DFT results

- V2CuS4 (space group Imm2, no. 44), under an applied pressure of 5 GPa: OFR2 density of states within about 0.2 eV of the Fermi level 0.655 states/eV per atom
- ordered Hf0.5Ti0.5Nb4 (space group Cmmm, no. 65), (010) biaxial strain, ε = +4.5%: DFT-PBEsol density of states within about 0.2 eV of the Fermi level 1.427 states/eV per atom, energy relative to the unstrained cell 21.63 meV/atom, mean in-plane stress, positive in tension 4.764 GPa
- Al6PAs4Sb (space group P3m1), on the lattice of Ga6PAs4Sb: PET-OMat-S (machine-learned potential) lowest optical phonon at the zone centre (negative if imaginary) 39.92 cm⁻¹
- ordered Si0.1Ge0.9 (space group I-4m2, no. 119), uniaxially strained by +1.6% along [110]: GFN1-xTB (tight binding) volume 24.3 Å³/atom
- ordered AlAs0.8Sb0.2 (space group R3m, no. 160): HISS+SOC mean electron effective mass 0.31 m_e
- TiPtS3Se (space group P3m1), -0.8% biaxial strain in the (0001) plane: r2SCAN+D3(BJ) energy relative to the unstrained cell 1.417 meV/atom, mean in-plane stress, positive in tension -1.451 GPa
- ordered In0.25Ga0.75As0.5Sb0.5 (space group R3m, no. 160): DFT-PBEsol shear modulus (Hill average) 30.18 GPa, Young's modulus (Hill average) 76.37 GPa, elastic constant C11 97.51 GPa, elastic constant C12 32.61 GPa, elastic constant C13 28.58 GPa, elastic constant C33 114.2 GPa
- BaBi2S4 (space group R-3m, no. 166), at the lattice parameters of SrBi2S4: r2SCAN+rVV10 lowest optical phonon at the zone centre (negative if imaginary) 31.63 cm⁻¹